Simulation summary

MACE-MPA-0 (machine-learned potential) gives Mn$_{3}$Si in No. 223 a G$_{H}$ of 104.6 GPa, a Young's modulus (Voigt–Reuss–Hill average) of 257.1 GPa, an elastic modulus C$_{11}$ of 332.0 GPa, an elastic modulus C$_{12}$ of 71.18 GPa, an elastic modulus C$_{44}$ of 90.22 GPa and a polycrystalline Poisson's ratio ν (Hill average) of 0.229.